Computed values

1. TiO2(101) (anatase, clean surface), surface Ti atom (bonded to 5 O, and to C of the adsorbate; 0.7 Å below the adsorbate-free surface's top heavy atom) beside intact adsorbed AlMe3, 0.86 nm⁻² coverage: HSE06 ΔSCF on r2SCAN+rVV10 geometries (remark: its lab check passed, but had no case like this; its calibration, in a metal, may not carry over; less sure, as electrons probably drifted into a level that the hole pulls down; less sure for a transition metal in a compound) Ti 2p3/2 binding energy (referenced to the vacuum level of the adsorbate-free surface, calibrated to one measured line) 463.52 eV
2. TiN(001)–amorphous HfO2–TiN(001) junction, Ti atom (bonded to 5 N at 2.03 to 2.12 Å; 2.2 Å from the defect's centre; 2.1 Å into the electrode from the electrode's other outer plane) at an N vacancy (4.2 Å into the electrode from the electrode's outer plane) in a stack: r2SCAN ΔSCF (remark: atoms' shifts narrowly missed their lab check; one small model of the interface; the stack has a lower, rebuilt form) Ti 2p3/2 core-electron binding energy (CEBE) from the Fermi level, with one-line calibration to experiment 454.80 eV, Ti 2p core-level shift (CLS) referenced to the mean binding energy within the electrode in the absence of the defect -0.38 eV
3. orthorhombic Hf0.5Zr0.5O2 between TiN(111) electrodes, Ti atom (bonded to 3 N at 2.07 to 2.11 Å and 1 O at 2.15 Å; 4.1 Å from the defect's centre; in the electrode's outer plane that the polarization points away from) at F on O's site (1.4 Å outside the electrode's outer plane that the polarization points away from) in a stack: LAK ΔSCF on r2SCAN geometries (remark: atoms' shifts narrowly missed their lab check; one small model of the interface; atoms move off their sites; the stack's own moments are left out) Ti 2p3/2 core-electron binding energy (CEBE) from the Fermi level, with one-line calibration to experiment 454.74 eV, Ti 2p core-level shift (CLS) referenced to the mean binding energy within the electrode in the absence of the defect -0.24 eV